We ran HSE06 on Se vacancy in Sr2Bi2O2Se3 (space group C2/m) (site 4i at 0.37 0 0.29) (remark: further charges may be stable) and found that its transition level ε(0/2+) measured from the VBM is 0.92 eV and its transition level ε(0/2+) measured down from the CBM is 0.77 eV. We ran PBE0 on F on O's site next to interstitial O in α-Al2O3 (space group R-3c) (remark: the host may rearrange around F_O–O_i(+2); the host may rearrange around F_O–O_i(+1)) and found that its transition level ε(1+/2+) measured from the VBM is 1.25 eV. We ran HSE06 on N<sub>Si</sub> in orthorhombic zinc silicon nitride (space group Pna2<sub>1</sub>, No. 33) and found that its transition level ε(3-/2-) measured from the VBM is 4.61 eV and its transition level ε(3-/2-) measured down from the CBM is 0.23 eV. We ran DD-RSH-CAM on V<sub>Se</sub> in Ga<sub>5</sub>P<sub>3</sub>Se<sub>3</sub> (space group Pmm2, No. 25) (Wyckoff position 1b at (0, 0.5, 0.26)) and found that its transition level ε(0/2+) measured from the VBM is 0.08 eV, its transition level ε(0/2+) measured down from the CBM is 1.73 eV, its transition level ε(1-/0) measured from the VBM is 1.28 eV, its transition level ε(1-/0) measured down from the CBM is 0.52 eV, its transition level ε(2-/1-) measured from the VBM is 1.69 eV and its transition level ε(2-/1-) measured down from the CBM is 0.11 eV.